r2SCAN meta-GGA predicts that an O atom (bonded to 3 In and 1 Zn; 3.21 Å from the defect) at interstitial H (charge -1; as H on metal; nearest metals In at 1.8 Å, In at 1.9 Å, Zn at 3.1 Å, In at 3.3 Å and Ga at 3.3 Å) in amorphous In-Ga-Zn oxide (In:Ga:Zn = 4:1:1) (remark: such values missed their lab check; a learned potential made the glass; usually not the lowest form at this charge; the sign means little, as η is near 1) has a quadrupole coupling C_Q of ¹⁷O of -1.91 MHz and a field-gradient asymmetry η of 0.94.

r²SCAN + Boltzmann transport with a constant mean free path predicts that Os2Al3 (I4/mmm) (r2SCAN structure) (remark: this method missed its lab check; so anisotropic that a polycrystal's value can lie far from the mean) has an apparent carrier density from the size of the mean Hall coefficient at 295 K of 2.03 ×10²² cm⁻³ and a Hall mobility at 295 K per nm of mean free path of 1.93 cm²/(V s).

LAK on r²SCAN geometries gives an O atom (bonded to 2 In and 1 Zn; 3.89 Å from the defect) at interstitial H (charge +1; as a hydroxyl; nearest metals Zn at 2.2 Å, Ga at 2.4 Å, Zn at 2.6 Å, Zn at 2.7 Å and In at 2.7 Å) in amorphous InGaZnO4 (cooled at 270 K/ps) (remark: such values missed their lab check; a learned potential made the glass) a quadrupole coupling C_Q of ¹⁷O of 4.58 MHz.

HSE06 on r²SCAN geometries gives an O atom (bonded to 2 In, 1 Ga and 1 Zn; 2.66 Å from the defect) at an O vacancy holding one H (charge -1; as H on metal; the missing O was bonded to 1 In, 1 Ga and 2 Zn; nearest metals In at 1.4 Å, In at 2.1 Å, In at 2.1 Å, Zn at 3.0 Å and Ga at 3.4 Å) in amorphous In-Ga-Zn oxide (In:Ga:Zn = 4:2:3) (remark: such values missed their lab check; a learned potential made the glass; metals trap two of the electrons, and in HSE06 such forms are almost never as stable as charge +1) a quadrupole coupling C_Q of ¹⁷O of 2.23 MHz.